Calculated properties

Q: What does r2SCAN meta-GGA give for the (10-11) surface plane of BaZn2F6 (P-31m, #162) (F-terminated, with F and Zn beneath)?
A: The outward relaxation of surface F atoms relative to the slab center is -0.06 Å.

Task: estimate the r2SCAN meta-GGA result for the (001) surface of EuNi2P4 (Fddd) (ending in Eu over 2 P).
Answer: WF 2.74 eV

Task: estimate the r2SCAN+rVV10 result for YO(NO3) (Pcca, #54).
Answer: area-normalized exfoliation energy 21.4 meV Å⁻², E_exf per atom 27 meV per atom, monolayer E_vac − E_VBM 8.26 eV and electron affinity (EA) of a single layer 4.75 eV

Q: What does r2SCAN with HSE06 band edges give for a vacant zinc site (VZn) in ordered ZnSe0.2S0.8 (I-4m2, #119) (Wyckoff position 4e at (0, 0, 0.2)) (remark: further charges may be stable)?
A: The transition level (2+/0) above E_v is 0.37 eV, the transition level (2+/0) below E_c is 2.67 eV, the double acceptor level (−/2−) above E_v is 1.35 eV and the double acceptor level (−/2−) below E_c is 1.69 eV.

Q: What does DD-RSH-CAM give for a fluorine dopant on a selenium site (FSe) in Mg6SeS5 (C2/m, #12)?
A: The donor level (+/0) above E_v is 3.77 eV, the donor level (+/0) below E_c is 0.37 eV, the acceptor level (0/−) above E_v is 3.77 eV and the acceptor level (0/−) below E_c is 0.37 eV.

Task: estimate the HSE06 hybrid DFT result for the (110) surface plane of antiperovskite Mg3SbN (terminated by half a plane of Mg, with MgSbN beneath, from the bulk band edges).
Answer: CBM depth below vacuum 1.91 eV

Task: estimate the r2SCAN with HSE06 band edges result for a niobium dopant on a hafnium site (NbHf) in ordered Hf0.75Zr0.25O2 (I-42m, #121) (site 2a: 0 0 0).
Answer: photoluminescence linewidth at 300 K for recombination of a valence-band hole with the defect in charge state 0 0.65 eV

Q: What does r2SCAN+rVV10 with HSE06 band edges give for orthorhombic SiAs2 (Pbam)?
A: The p-type pinning energy E_pin(p) − E_VBM is -0.18 eV and the depth of the n-type pinning level below E_C is -0.45 eV.

Q: What does HSE06 hybrid DFT give for a nitrogen dopant on an oxygen site next to a nitrogen dopant on an oxygen site (NO–NO) in monoclinic ZrO2 (P2_1/c, #14)?
A: The association energy for (N_O–N_O)^{4+} formed from N_O^{2+} + N_O^{2+} (positive if bound) is 3.32 eV, the association energy for (N_O–N_O)^{3+} formed from N_O^{+} + N_O^{2+} (positive if bound) is 3.69 eV, the association energy for (N_O–N_O)^{2+} formed from N_O^{+} + N_O^{+} (positive if bound) is 3.35 eV, the association energy for (N_O–N_O)^{+} formed from N_O^{-} + N_O^{2+} (positive if bound) is 2.33 eV and the association energy for (N_O–N_O)^{2-} formed from N_O^{-} + N_O^{-} (positive if bound) is -0.21 eV.

Q: What does PBE0 give for a hafnium dopant on an aluminum site next to a nitrogen dopant on an oxygen site (HfAl–NO) in theta-Al2O3?
A: The association energy for (Hf_Al–N_O)^{2+} formed from Hf_Al^{+} + N_O^{+} (positive if bound) is -0.67 eV, the association energy for (Hf_Al–N_O)^{+} formed from Hf_Al^{+} + N_O^{0} (positive if bound) is -0.17 eV, the association energy for (Hf_Al–N_O)^{0} formed from Hf_Al^{+} + N_O^{-} (positive if bound) is 0.96 eV, the association energy for (Hf_Al–N_O)^{-} formed from Hf_Al^{0} + N_O^{-} (positive if bound) is 0.45 eV and the association energy for (Hf_Al–N_O)^{2-} formed from Hf_Al^{-} + N_O^{-} (positive if bound) is -0.03 eV.

Q: What does HSE06 hybrid DFT give for an oxygen dopant on a phosphorus site (OP) in BaGe2P2 (P4_2mc, #105)?
A: The transition level (+/−) above E_v is 0.98 eV and the transition level (+/−) below E_c is 0.27 eV.

Task: estimate the r2SCAN with HSE06 band edges result for an antimony dopant on a tin site (SbSn) in BaSn2O3 (C2/c, #15) (remark: further charges may be stable).
Answer: zero-phonon line (ZPL) for hole capture at q = 0 1.20 eV, relaxation energy E_rel (hole capture, initial charge 0) 0.38 eV, average vibrational quantum for hole capture by a center of charge 0 44 meV, Huang–Rhys factor (lower bound) for hole capture in the 0 charge state 8.7, classical hole capture barrier (q = 0) 0.44 eV and luminescence band maximum for radiative capture of a hole by the defect with charge 0 0.82 eV

Task: estimate the r2SCAN+rVV10 result for the (010) surface of AgInSeS (Cc) (ending in Ag over InSeS).
Answer: surface energy per unit area 0.51 J m⁻²

Task: estimate the DD-RSH-CAM result for N vacancy in ZrNBr (R-3m) (remark: further charges may be stable).
Answer: triple donor level (3+/2+) above E_v 0.77 eV, triple donor level (3+/2+) below E_c 2.13 eV, double donor level (2+/+) above E_v 1.17 eV and double donor level (2+/+) below E_c 1.73 eV

Q: What does HSE06 hybrid DFT give for H on O's site in Pb2ZrTiO6 (R3m) (site 9b at 0.17 0.83 0.29)?
A: The zero-phonon line (ZPL) for hole capture at q = 0 is 3.06 eV, the relaxation energy E_rel (hole capture, initial charge 0) is 1.01 eV, the average vibrational quantum for hole capture by a center of charge 0 is 79 meV, the classical hole capture barrier (q = 0) is 1.04 eV, the luminescence band maximum for radiative capture of a hole by the defect with charge 0 is 2.05 eV and the photoluminescence linewidth at 300 K for recombination of a valence-band hole with the defect in charge state 0 is 0.70 eV.

Q: What does r2SCAN meta-GGA give for Ir at infinite dilution in Ba2Nb5O9 (P4/mmm, #123) (remark: it replaces Nb; with a chemical potential of -0.64 eV for the replaced atom)?
A: The impurity solution energy relative to its pure element is 2.96 eV.

Task: estimate the r2SCAN meta-GGA result for diffusion of the Al_Si-Va_Si complex in 4H-SiC (q = -2, unpaired electrons: 3) (remark: The lowest form has the vacancy as far from the guest as the definition allows, so they may repel, and be kept together only by the definition; If the spin changes on the way, to 1 unpaired electrons, the barrier in r2SCAN could be as low as 3.64 eV; The reason under why_null is probably a false alarm).
Answer: E_mig within the (0 0 1) plane 3.78 eV, energy at the top of the highest solute-atom jump 2.80 eV and upper bound on the 3D migration barrier 4.60 eV

Task: estimate the r2SCAN meta-GGA result for the (01-12) surface plane of BaSnF6 (R-3, #148) (F-terminated, with F beneath, from the bulk band edges).
Answer: ionization potential (IP) 9.98 eV

Q: What does r2SCAN with HSE06 band edges give for a magnesium dopant on a lutetium site (MgLu) in Lu2WO6 (P2_12_12_1, #19) (4a site at x = 0.01, y = 0.1, z = 0.47, growth conditions giving the lowest defect formation energy)?
A: The defect formation energy at the valence band maximum (q = +1) is 1.23 eV, the defect formation energy at the valence band maximum (q = 0) is 2.10 eV and the defect formation energy at the valence band maximum (q = -1) is 3.21 eV.

Task: estimate the r2SCAN meta-GGA result for the (010) surface plane of BiScO4 (P2/c, #13) (terminated by 2 O, with Bi beneath).
Answer: average surface stress (f_xx + f_yy)/2 (positive in tension) 1.6 N/m

Q: What does r2SCAN with HSE06 band edges give for an interstitial hydrogen atom (H_i) in TiAs2O7 (C2/c, #15)?
A: The photoluminescence linewidth at 300 K for recombination of a valence-band hole with the defect in charge state 0 is 0.66 eV.

Q: What does r2SCAN meta-GGA give for the (100) surface plane of V7Al45 (C2/m, #12) (terminated by half a plane of Al, with Al, V2Al2, 2 Al, 2 Al, 2 Al, Al, VAl, Al, 2 Al, 2 Al, 2 Al, V2Al2, Al, 2 Al and 2 Al beneath and, on the other side, terminated by half a plane of Al, with 2 Al, 2 Al, 2 Al, 3 Al, Al, 2 V, Al, 3 Al, 2 Al, 2 Al, 2 Al, 2 Al and Al beneath)?
A: The mean specific surface energy is 1.46 J m⁻² and the average isotropic surface stress (positive = tensile) is 1.8 N/m.

Q: What does r2SCAN+rVV10 with HSE06 band edges give for a vacant barium site (VBa) in BaCaMgSbP (Cmc2_1, #36) (remark: further charges may be stable)?
A: The transition level (2+/0) above E_v is 0.07 eV, the transition level (2+/0) below E_c is 1.23 eV, the transition level (0/2−) above E_v is 0.22 eV and the transition level (0/2−) below E_c is 1.08 eV.

Q: What does r2SCAN meta-GGA give for the (101) surface plane of Ta3W (Immm, #71) (terminated by half a plane of W, with Ta beneath)?
A: The outward relaxation of surface W atoms relative to the slab center is -0.28 Å.